interstitially segregated C at the Σ3 (111)[11̄0] STGB in bcc Mo (1 C/(0.17 nm² GB), tension ⊥ GB, T = 0 K, fixed lateral cell, 30-site bicrystal, min. width 4.5 Å, GB–GB distance 14 Å, ε vs. clean bicrystal length, tension > 0) was studied in RPBE (remark: a rearranged structure's, as it has already given way in part), where its normal stress σ at a strain of 18% equals 30.1 GPa, its normal stress σ at a strain of 21% equals 32.4 GPa, its normal stress σ at a strain of 22.5% equals 33.3 GPa and its normal stress σ at a strain of 23.25% equals 33.8 GPa.